[HSE06] low-density amorphous InGaZnO4 (5.24 g/cm³), O vacancy (charge +1; the missing O was bonded to 2 In and 2 Zn; nearest metals In at 2.2 Å, Zn at 2.4 Å, In at 2.5 Å, Zn at 2.6 Å and Ga at 3.7 Å) (remark: not checked against measurements; a learned potential made the glass): energy relative to the mean of the two neighbouring charge states (positive if this form is never stable) = 0.62 eV
[HSE06] amorphous gallium-zinc oxide (1:5 Ga:Zn), O vacancy holding one H (charge 0; as H on metal; the missing O was bonded to 1 Ga and 3 Zn; nearest metals Ga at 1.7 Å, Zn at 2.2 Å, Zn at 2.3 Å, Zn at 2.7 Å and Zn at 3.3 Å) (remark: not checked against measurements; a learned potential made the glass; it may ionize in a larger cell): energy relative to the mean of the two neighbouring charge states (positive if this form is never stable) = 0.81 eV
[HSE06] amorphous gallium-zinc oxide (1:1 Ga:Zn), O vacancy (charge +1; the missing O was bonded to 2 Ga and 2 Zn; nearest metals Ga at 1.8 Å, Ga at 1.8 Å, Zn at 2.3 Å, Zn at 2.4 Å and Zn at 3.5 Å) (remark: not checked against measurements; a learned potential made the glass): energy relative to the mean of the two neighbouring charge states (positive if this form is never stable) = 0.67 eV